formula; case; method; remark; core-level In 3d binding-energy shift (relative to its element's mean in the defect-free film) [eV]
InGaZnO4 (amorphous, low density, 5.53 g/cm³); "In atom (neighbours O at 2.06, 2.09, 2.30, 2.35 and 2.38 Å; H at 1.92 Å; nearest metal Zn at 3.14 Å; 1.92 Å from the defect) at an O vacancy holding two H (charge +2; as one H on metal and a hydroxyl; the missing O was bonded to 2 In and 1 Zn; nearest metals In at 2.1 Å, In at 2.1 Å, Zn at 2.6 Å, Zn at 3.6 Å and Zn at 3.6 Å)"; HSE06 ΔSCF on r²SCAN geometries; "not checked against measurements; a learned potential made the glass; without the cell's charged background, about 0.2 eV higher per unit of positive charge"; 0.19